| Formula | Space group | System | Method | γ_surf [J/m^2] |
|---|---|---|---|---|
| YMgScS4 | Imma | (001) surface | r2SCAN | 0.63 |
| monoclinic Sb4TeSe5 | P2_1, #4 | (111) surface plane | r2SCAN+rVV10 | 0.38 |